Simulation summary

Pb₂Sb₂Te₄S in P3̄m1 by the study of doping limits (r²SCAN+rVV10, against HSE06's band edges) → n-type doping limit below the CBM 0.372 eV, p-type pinning energy relative to the VBM -0.18 eV
CdAl2SnAs4 in I-42m by the study of doping limits (r²SCAN, against HSE06's band edges) → n-type doping limit below the CBM 0.27 eV, p-type pinning energy relative to the VBM 0.32 eV
alpha-Sr₃(PO₄)₂ by the study of doping limits (r²SCAN, against HSE06's band edges) → n-type doping limit below the CBM 2.15 eV, p-type pinning energy relative to the VBM 1.00 eV
Ru2SeS3 in P21 by the study of doping limits (r²SCAN, against HSE06's band edges) → n-type doping limit below the CBM -1.241 eV, p-type pinning energy relative to the VBM -0.31 eV
wurtzite-derived Zn₂PN₃ by the study of doping limits (r²SCAN, against HSE06's band edges) → n-type doping limit below the CBM 0.74 eV, p-type pinning energy relative to the VBM 0.47 eV
ordered CdSn₀.₅Ge₀.₅P₂ in I4̄ by the study of doping limits (r²SCAN, against HSE06's band edges) → n-type doping limit below the CBM -0.153 eV, p-type pinning energy relative to the VBM 0.17 eV
ordered GeTe₀.₈Se₀.₂ in Imm2 by the study of doping limits (r²SCAN+rVV10, against HSE06's band edges) → n-type doping limit below the CBM 0.69 eV
ordered Mg₀.₂₅Hg₀.₇₅Te in P4̄3m by the study of doping limits (r²SCAN+rVV10, against HSE06's band edges) → n-type doping limit below the CBM -0.23 eV, p-type pinning energy relative to the VBM -0.01 eV